LAK on r2SCAN geometries run on glassy InGaZnO4, Zn atom (bonded to 4 O; 3.93 Å from the defect) at an O vacancy (charge 0; the missing O was bonded to 1 Ga and 3 Zn; nearest metals Zn at 1.7 Å, Zn at 1.8 Å, Ga at 1.8 Å, Zn at 2.6 Å and In at 3.4 Å) (remark: such values missed their lab check; a learned potential made the glass) finished: ⁶⁷Zn NQCC (C_Q) = 15.7 MHz
HSE06 on r2SCAN geometries run on amorphous In-Zn-O with In:Zn = 1:5, Zn atom (bonded to 4 O; 3.36 Å from the defect) at interstitial H (charge -1; as H on metal; nearest metals Zn at 1.6 Å, In at 2.1 Å, Zn at 2.6 Å, Zn at 3.2 Å and Zn at 3.2 Å) (remark: such values missed their lab check; a learned potential made the glass; usually not the lowest form at this charge) finished: ⁶⁷Zn NQCC (C_Q) = -14.3 MHz
r2SCAN with semicore states run on amorphous In-Zn oxide (In:Zn = 1:3), Zn atom (bonded to 4 O at 1.96 to 2.07 Å), defect-free, quenched sample 4 (remark: such values missed their lab check; a learned potential made the glass) finished: ⁶⁷Zn NQCC (C_Q) = 34.9 MHz
r2SCAN with semicore states run on non-crystalline In–Ga–Zn oxide with [In]:[Ga]:[Zn] = 1:1:4, Zn atom (bonded to 4 O at 2.00 to 2.07 Å), defect-free, melt-quenched sample 1 (remark: such values missed their lab check; a learned potential made the glass) finished: ⁶⁷Zn NQCC (C_Q) = 17.3 MHz
r2SCAN run on non-crystalline In–Ga–Zn oxide with [In]:[Ga]:[Zn] = 2:3:1, Zn atom (bonded to 4 O; 3.13 Å from the defect) at interstitial H (charge -1; as a hydroxyl; nearest metals Ga at 2.4 Å, In at 2.6 Å, Ga at 2.6 Å, In at 3.0 Å and Zn at 3.1 Å) (remark: such values missed their lab check; a learned potential made the glass; metals trap two of the electrons, and in HSE06 such forms are almost never as stable as charge +1) finished: ⁶⁷Zn NQCC (C_Q) = 12.8 MHz, η (EFG) = 0.83
r2SCAN run on amorphous In-Ga-Zn oxide (In:Ga:Zn = 5:1:6), Zn atom (bonded to 4 O; 2.38 Å from the defect) at interstitial H (charge -1; as a hydroxyl; nearest metals Zn at 2.3 Å, Zn at 2.4 Å, In at 2.7 Å, In at 2.7 Å and In at 3.1 Å) (remark: such values missed their lab check; a learned potential made the glass; metals trap two of the electrons, and in HSE06 such forms are almost never as stable as charge +1; includes a lasting rearrangement of the glass) finished: ⁶⁷Zn NQCC (C_Q) = 18.7 MHz, η (EFG) = 0.66
HSE06 on r2SCAN geometries run on non-crystalline In–Ga–Zn oxide with [In]:[Ga]:[Zn] = 1:1:2, Zn atom (bonded to 4 O at 1.93 to 2.09 Å) (the lower in coupling of 2 such), defect-free, melt-quenched sample 6 (remark: such values missed their lab check; a learned potential made the glass) finished: ⁶⁷Zn NQCC (C_Q) = 18.5 MHz
r2SCAN run on amorphous In-Ga-Zn oxide (In:Ga:Zn = 1:3:2), Zn atom (neighbours O at 1.91, 1.96, 1.97 and 2.11 Å; nearest metal Ga at 3.07 Å; 3.98 Å from the defect) at an O vacancy (charge +2; the missing O was bonded to 2 In, 1 Ga and 1 Zn; nearest metals Ga at 2.1 Å, In at 2.3 Å, Zn at 2.5 Å, In at 2.7 Å and Ga at 3.6 Å) (remark: such values missed their lab check; a learned potential made the glass; includes a lasting rearrangement of the glass) finished: ⁶⁷Zn NQCC (C_Q) = -18.5 MHz, η (EFG) = 0.57